Calculated properties

crystal  symmetry  functional  remark  result  measured
Ni6In2N  Fm-3m  GGA-PBEsol  without LO-TO splitting  ω_max(Γ) 571 cm-1  -
LaRu2GeP  I4mm  PET-MAD-S 1.6 (machine-learned potential)  -  min. optical phonon freq. at Γ (imag. as negative) 88.56 cm-1  -
SiF4  I-43m  r2SCAN+D3(BJ)  doubtful  unit cell dimension a 5.293 Å  a = 5.41 Å (128 K)
B7N6P  R3m  GGA-PBEsol  -  density of states N(E) averaged over approximately EF ± 0.4 eV 0.061 states/eV per atom  -
ScBiSe3  P21/m  WC  -  theoretical minimum direct band gap 1.049 eV  -
KNO3-III  -  r2SCAN+D3(BJ)  -  theoretical minimum direct band gap 3.522 eV  -
Sr3Li  Pm-3m  GGA-PBEsol  -  D_calc 2.480 g/cm^3; average nearest-neighbour interatomic distance 3.997 Å; mean Sr–neighbor distance (12 nearest neighbors) 3.997 Å; mean Li–neighbor distance (12 nearest neighbors) 3.997 Å  -
Ti4V  I4/m  SevenNet-l3i5 (machine-learned potential)  -  min. optical phonon freq. at Γ (imag. as negative) 91.69 cm-1  -